When the aqueous cleavage of the Ge-Ge bond of Ge(OH)2-Ge on an edge of a ten-atom cage cut from germanium and capped with H, as on a (100) face (a cluster model of germanium) by F⁻ (3 further explicit waters, etchant at 1 mol/L, associative path) is calculated with ωB97M-V/SMD//B3LYP-D4 (remark: this method missed its lab check), the electronic energy of the product complex relative to the separated reactants is -5.8 kJ/mol.
When an O atom (bonded to 2 Ga and 1 Zn; 3.43 Å from the defect) at interstitial H (charge -1; as a hydroxyl; nearest metals Ga at 2.2 Å, Zn at 2.5 Å, Ga at 2.5 Å, Ga at 2.7 Å and Ga at 3.1 Å) in amorphous Ga-Zn-O with Ga:Zn = 5:1 is calculated with LAK on r²SCAN geometries (remark: such values missed their lab check; a learned potential made the glass; metals trap two of the electrons; includes a lasting rearrangement of the glass), the quadrupole coupling C_Q of ¹⁷O is 4.96 MHz.